Simulation summary

Formula & Symmetry & System & Method & Remark & Result \\
\hline
monoclinic Li$_{2}$Se$_{5}$Sr$_{2}$Ti & C2/m, monoclinic & - & hybrid DFT (HSE06) & - & calculated direct gap E$_{g}$,dir 1.113 eV \\
monoclinic HgLi$_{2}$S$_{3}$SeSi & Cc, monoclinic & - & vdW-DF-C09 & doubtful: it includes the strain energy of another functional's geometry & energy difference ΔE with respect to the Cm arrangement having 67% dissimilar-atom pairs 9.466 meV/atom \\
NiO & Fm-3m & - & DFT (LDA) & not the ground state & magnetic moment 0.00 μB per atom \\
tetragonal Ac$_{2}$CdO$_{4}$ & I4/mmm, tetragonal & - & DFT (r2SCAN) & - & calculated band gap E$_{g}$ 1.13 eV \\
cubic IrNi & Pm$\bar{3}$m, cubic & - & DFT-PBEsol & - & density of states within about 0.2 eV of the Fermi energy 1.192 states/eV per atom; Fermi-surface average of v$_{F}$ 3.948 10⁵ m/s \\
trigonal AgBi$_{2}$HgSr$_{2}$ & P3m1, trigonal & (0001) plane strained biaxially by -0.75% & hybrid DFT (HSE06) & - & density of states within about 0.4 eV of the Fermi energy 0.173 states/eV per atom \\
monoclinic C$_{8}$H$_{10}$P$_{2}$ & P2$_{1}$/c, monoclinic & pressurized to 4 GPa & rVV10 & - & average electron effective mass 1.66 mₑ \\
rhombohedral ordered Al$_{2}$Si$_{1.5}$Ge$_{0.5}$O$_{7}$ & R$\bar{3}$m, rhombohedral & - & DFT-PBEsol & - & cell volume per atom 8.7 Å³/atom \\